r2SCAN meta-GGA run on reduced-density amorphous InGaZnO₄ (ρ = 5.53 g cm⁻³), H atom (neighbours Ga at 1.61 Å (which has 3 O), In at 1.96 Å (4 O); nearest O at 2.59 and 2.63 Å) at an O vacancy holding one H (charge 0; as H on metal; the missing O was bonded to 1 In and 2 Ga; nearest metals Ga at 1.6 Å, In at 2.1 Å, Ga at 2.4 Å, In at 3.5 Å and Zn at 3.5 Å) (remark: not checked against measurements; a learned potential made the glass; this form is never the stable one in HSE06) finished: isotropic ¹H hyperfine coupling = 5.2 MHz, principal ¹H hyperfine value (smallest in size) = 3.8 MHz, principal ¹H hyperfine value (middle in size) = 4.7 MHz, principal ¹H hyperfine value (largest in size) = 7.2 MHz